## tetragonal YSi2(001)/orthorhombic SrHfO3(010) interface
r²SCAN+rVV10 results
minimum atom–atom distance between film and substrate: 1.79 Å
interface dipole barrier: 1.43 eV

## F-43m GaP(110) on Pnma NdGaO3(100)
r²SCAN+rVV10 results
work of separation: 1.58 J/m²
minimum atom–atom distance between film and substrate: 1.97 Å
interface dipole barrier: 1.47 eV

## Fm-3m SrCl2(111) on P21/c Ba2Bi2O5(10-1)
r²SCAN+rVV10 results
work of separation: 0.316 J/m²
minimum atom–atom distance between film and substrate: 2.47 Å
interface dipole barrier: 1.02 eV

## (110) orthorhombic Lu2Nb4Ga3C3 surface in #63
r²SCAN results
surface energy: 2.14 J/m²

## cubic GaAs(110) with a cubic LiBr(100) overlayer
r²SCAN+rVV10 with HSE06 band edges results
band offset VBM(LiBr) − VBM(GaAs): -2.70 eV
band offset CBM(LiBr) − CBM(GaAs): 2.13 eV

## Fe5Co4Al in P4/mmm
r²SCAN results
net magnetic moment μ: 2.00 μB per atom

## Zn(0001) bonded to rutile-structured TiO2(101)
r²SCAN+rVV10 results
remark: this method failed a lab check: a work of adhesion's change between two substrates
work of separation: 0.670 J/m²
W_adh (upper limit 2 × metal surface energy): 0.669 J/m²
contact angle (CA): 80.8 °

## SiC(100) [F-43m] with a rhombohedral CuRhO2(01-12) overlayer
r²SCAN+rVV10 with HSE06 band edges results
band offset VBM(CuRhO2) − VBM(SiC): -0.146 eV
band offset CBM(CuRhO2) − CBM(SiC): -0.0791 eV

## 4H SiC(11-20) with a monoclinic Nb2O5(100) overlayer
r²SCAN+rVV10 with HSE06 band edges results
band offset VBM(Nb2O5) − VBM(SiC): -2.10 eV
band offset CBM(Nb2O5) − CBM(SiC): -1.13 eV

## orthorhombic TlF3(010) covered by hexagonal C(0001)
r²SCAN+rVV10 with HSE06 band edges results
remark: this method failed a lab check: a barrier's change between two metals on one substrate
electron Schottky barrier: -0.329 eV
hole Schottky barrier: 3.57 eV

## monoclinic ZrO2(110) covered by fcc Au(100)
r²SCAN+rVV10 with HSE06 band edges results
remark: this method failed a lab check: a barrier's change between two metals on one substrate
electron Schottky barrier: 2.46 eV
hole Schottky barrier: 2.74 eV
measured: Au on ZrO2: Schottky barrier for electrons 3.5 eV (ALD film on (100) Si, internal photoemission)

## trigonal Ni9Ge2Si in #164
r²SCAN results
modulus of rigidity: 106 GPa
modulus of elasticity in tension: 275 GPa

## rhombohedral V2Be3Si in #166
r²SCAN results
enthalpy of formation: -0.46 eV atom⁻¹

## trigonal ZnCr5S6 in #162
r²SCAN results
remark: the magnetic order is undecided
net magnetic moment μ: 0.34 μB per atom

## tetragonal MgF2(100) with a hexagonal BeO(11-20) overlayer
r²SCAN+rVV10 with HSE06 band edges results
band offset VBM(BeO) − VBM(MgF2): 2.48 eV
band offset CBM(BeO) − CBM(MgF2): 2.45 eV

## hexagonal GaN(11-20) with a cubic ZnAl2O4(111) overlayer
r²SCAN+rVV10 with HSE06 band edges results
band offset VBM(ZnAl2O4) − VBM(GaN): -0.704 eV
band offset CBM(ZnAl2O4) − CBM(GaN): 2.14 eV